When the (110) surface of Sr3CaO4 (space group Pm-3m) is calculated with the study of adsorption in HSE06 (starting from r2SCAN's structures), the DFT-HSE06 adsorption energy of atomic fluorine is 0.38 eV.
When the (111) surface of rock-salt CaO (space group Fm-3m) is calculated with the study of adsorption in HSE06 (starting from r2SCAN's structures), the DFT-HSE06 adsorption energy of atomic fluorine is -1.146 eV.
We ran the study of adsorption in HSE06 (starting from r2SCAN's structures) on the (10-10) surface of magnetoplumbite-type SrGa12O19 and found that its DFT-HSE06 adsorption energy of atomic fluorine is 0.41 eV.
We ran the study of adsorption in HSE06 (starting from r2SCAN's structures) on the (100) surface of Ca3Zr2O7 (space group Cmc21) and found that its DFT-HSE06 adsorption energy of atomic fluorine is 0.653 eV.